Crystal & Space group & Case & Method & Remark & Result \\
\hline
wurtzite GaN & - & Pd replacing Ga, energetically preferred configuration in each charge state & HSE06 & not checked against measurements & relaxation volume of the defect with charge 0 5.3 Å3; strain derivative of the formation energy in charge state 0 under tensile biaxial strain in the (001) plane -96 meV/%; slope of defect formation energy vs. axial tensile strain, uniaxial stress in the [100] direction, q = 0 -33 meV/% \\
Mo & Im-3m & interstitial Ar, Ar at its preferred site, with 4 Mo in its coordination shell & r2SCAN & rough, from a coarse k-mesh & relaxation volume ΔV_rel 21.9 Å3 \\